{"compound": "O vacancy in amorphous Al2O3 stack with Pt(111) electrodes", "system": "2.3 Å from the outermost atomic plane of the electrode at interface 1, coordinated by 2 Al and 1 Pt, 9.9×10¹³ cm⁻²", "method": "GGA-PBEsol", "remark": "one site in one model; only metastable here; only its sign was checked against measurements", "change in n-type Schottky barrier height, ΔSBH_n (positive with rising EWF) [eV]": -0.21}
{"compound": "H adatom on free-standing monolayer 2H-WTe2", "method": "HSE06", "remark": "the same atoms are lower as another defect; such sites, shapes and spins missed their lab check", "h_H above the outer atomic plane (q = 0) [Å]": 0.02, "Bader charge on H (q = 0) [e]": -0.23, "net spin polarization N_↑ − N_↓ in the -1 charge state [μ_B]": 0.0, "nearest-neighbor H–Te distance in charge state -1 [Å]": 2.26, "h_H above the outer atomic plane (q = -1) [Å]": 1.13, "Bader charge on H (q = -1) [e]": -0.37}
{"compound": "non-crystalline In-Zn oxide of metal composition In:Zn = 1:3", "system": "O atom (bonded to 1 In and 3 Zn; 3.39 Å from the defect) at interstitial H (charge -1; as a hydroxyl; nearest metals In at 2.4 Å, Zn at 2.5 Å, Zn at 2.6 Å, Zn at 2.8 Å and Zn at 2.9 Å)", "method": "LAK on r²SCAN geometries", "remark": "such values missed their lab check; a learned potential made the glass; it may ionize in a larger cell; metals trap two of the electrons, and in HSE06 such forms are almost never as stable as charge +1; includes a lasting rearrangement of the glass; the sign means little, as η is near 1", "nuclear quadrupole coupling constant C_Q of ¹⁷O [MHz]": -1.97}
{"compound": "C-covered Rh(111) surface (atomic C adlayer)", "system": "surface cell area 1.01 nm²", "method": "optB88-vdW//rev-vdW-DF2", "remark": "a forced packing, past saturation", "E_form per adsorbate (mean, 13.9 nm⁻², reference states CH4(g), H2(g)) [eV]": 2.90}